1. CaAu2P4 in I4/mmm: SevenNet-0 (machine-learned potential) (remark: doubtful: it relaxed to a cell whose proportions differ from the given one's by over 8%) frequency of the lowest Γ-point optical mode (negative values denote imaginary frequencies) -71.19 cm⁻¹
2. zirconium monotelluride (ZrTe) in P4/nmm: optB88-vdW frequency of the lowest Γ-point optical mode (negative values denote imaginary frequencies) 61.46 cm⁻¹
3. ZrNbRuN3 in P6_322: MACE-MPA-0 (machine-learned potential) frequency of the lowest Γ-point optical mode (negative values denote imaginary frequencies) 71.98 cm⁻¹
4. rocksalt tantalum carbide, -1.5% biaxial strain in the (110) plane: HSE06 frequency of the lowest Γ-point optical mode (negative values denote imaginary frequencies) 569.8 cm⁻¹
5. CaMg2Au3 in P4/mmm: r2SCAN frequency of the lowest Γ-point optical mode (negative values denote imaginary frequencies) 52.58 cm⁻¹
6. BaHfSb2 in R-3m, on the lattice of BaHfAs2: PET-OMat-S (machine-learned potential) frequency of the lowest Γ-point optical mode (negative values denote imaginary frequencies) 109.9 cm⁻¹
7. SrZn2P2 in P-3m1, at 12 GPa: PBEsol frequency of the lowest Γ-point optical mode (negative values denote imaginary frequencies) 92.76 cm⁻¹, mean phonon thermal conductivity κph at a temperature of 300 K 15.21 W m-1 K-1, lattice thermal conductivity perpendicular to the c axis at 300 K 17.86 W m-1 K-1, lattice thermal conductivity in the c direction at 300 K 9.911 W m-1 K-1, isotopically pure lattice thermal conductivity κ_pure at 300 K, averaged over x, y and z 16.39 W m-1 K-1
8. ZrRuRhZn in Pmmm: SevenNet-l3i5 (machine-learned potential) frequency of the lowest Γ-point optical mode (negative values denote imaginary frequencies) 123.5 cm⁻¹
9. BaMg2Sb2 in I4/mmm: r2SCAN frequency of the lowest Γ-point optical mode (negative values denote imaginary frequencies) 49.14 cm⁻¹, mean phonon thermal conductivity κph at a temperature of 300 K 1.844 W m-1 K-1, lattice thermal conductivity perpendicular to the c axis at 300 K 2.192 W m-1 K-1, lattice thermal conductivity in the c direction at 300 K 1.147 W m-1 K-1, isotopically pure lattice thermal conductivity κ_pure at 300 K, averaged over x, y and z 1.948 W m-1 K-1
10. Sr2ZnCd3Ga2Si2 in C2: PBEsol frequency of the lowest Γ-point optical mode (negative values denote imaginary frequencies) 68.08 cm⁻¹
11. NaBeAs in P4/nmm: PBEsol frequency of the lowest Γ-point optical mode (negative values denote imaginary frequencies) 101.3 cm⁻¹, one-third of the trace of the high-frequency dielectric tensor 8.596, direction-averaged n(0) 2.932
12. Ca2SnO4 in Pbam, +3% biaxial strain in the (001) plane, other dimensions held: PET-MAD-S 1.6 (machine-learned potential) frequency of the lowest Γ-point optical mode (negative values denote imaginary frequencies) 99.89 cm⁻¹
13. Mo3Mn in Cmmm: PBEsol frequency of the lowest Γ-point optical mode (negative values denote imaginary frequencies) 115.5 cm⁻¹
14. Au3In in Pm-3m: PBEsol frequency of the lowest Γ-point optical mode (negative values denote imaginary frequencies) 54.64 cm⁻¹
15. SrCu2GaSn in Imm2: r2SCAN frequency of the lowest Γ-point optical mode (negative values denote imaginary frequencies) 70.59 cm⁻¹
16. MgSnN2 in Cm, on the lattice of MgGeN2: r2SCAN frequency of the lowest Γ-point optical mode (negative values denote imaginary frequencies) 78.91 cm⁻¹, one-third of the trace of the high-frequency dielectric tensor 5.291, direction-averaged n(0) 2.300
17. SnPb2CGe2 in I-4m2, +3.6% shear strain between [001] and [110]: r2SCAN frequency of the lowest Γ-point optical mode (negative values denote imaginary frequencies) 39.85 cm⁻¹
18. Ag2AuGaF6 in C2/m: PBEsol frequency of the lowest Γ-point optical mode (negative values denote imaginary frequencies) 60.74 cm⁻¹
19. Na2TlInBr4 in P2/m, +3% uniaxial strain along [100], other dimensions held: PBEsol frequency of the lowest Γ-point optical mode (negative values denote imaginary frequencies) 29.94 cm⁻¹
20. SbB3As4 in P-4m2: LDA frequency of the lowest Γ-point optical mode (negative values denote imaginary frequencies) -55.17 cm⁻¹
21. indium phosphide (InP), -1% biaxial strain in the (110) plane: Vashishta (force field) frequency of the lowest Γ-point optical mode (negative values denote imaginary frequencies) 327.1 cm⁻¹
22. In4P3Bi in P-43m: MACE-MPA-0 (machine-learned potential) frequency of the lowest Γ-point optical mode (negative values denote imaginary frequencies) 45.76 cm⁻¹
23. MoZn2Al in P4/mmm, +3% shear strain between [100] and [001]: r2SCAN frequency of the lowest Γ-point optical mode (negative values denote imaginary frequencies) 168.2 cm⁻¹
24. ZnO in P3m1, +1.2% biaxial strain in the (0001) plane: PBEsol frequency of the lowest Γ-point optical mode (negative values denote imaginary frequencies) 56.62 cm⁻¹